First-principles data

Task: estimate the r2SCAN result for orthorhombic K2Li4SbAs [No. 25].
Answer: calculated density 2.47 g/cc, E_hull (compound itself excluded from the hull) 24 meV/atom and crystal binding energy relative to isolated atoms 2.38 eV atom⁻¹

Q: What does PBE give for orthorhombic Rb2LiCuBr4 [No. 70]?
A: The calculated density is 3.53 g/cc, the E_hull (compound itself excluded from the hull) is 18 meV/atom and the crystal binding energy relative to isolated atoms is 2.86 eV atom⁻¹.

Task: estimate the r²SCAN+U result for SrCa4O5 [R-3m].
Answer: calculated density 3.77 g/cc and E_hull (compound itself excluded from the hull) 18 meV/atom

Q: What does r2SCAN give for Mn2Fe6O11 [P1]?
A: The calculated density is 5.14 g/cc, the E_hull (compound itself excluded from the hull) is 114 meV/atom, the crystal binding energy relative to isolated atoms is 5.11 eV atom⁻¹ and the electronic density of states at the Fermi level N(EF) is 0.30 per eV per atom.

Task: estimate the r2SCAN result for orthorhombic La13Mn2Ag4 [No. 71].
Answer: calculated density 6.31 g/cc, E_hull (compound itself excluded from the hull) 87 meV/atom, crystal binding energy relative to isolated atoms 3.66 eV atom⁻¹ and electronic density of states at the Fermi level N(EF) 1.21 per eV per atom

Q: What does r²SCAN+U give for monoclinic Ca2NiWO6 [No. 14]?
A: The calculated density is 6.05 g/cc.

Task: estimate the r2SCAN result for hexagonal LuZnSi [No. 187].
Answer: calculated density 8.07 g/cc, crystal binding energy relative to isolated atoms 4.11 eV atom⁻¹ and electronic density of states at the Fermi level N(EF) 0.33 per eV per atom

Q: What does PBE give for monoclinic Na2WO4 (sodium tungstate) [No. 15]?
A: The calculated density is 5.06 g/cc, the E_hull (compound itself excluded from the hull) is 75 meV/atom and the crystal binding energy relative to isolated atoms is 5.39 eV atom⁻¹.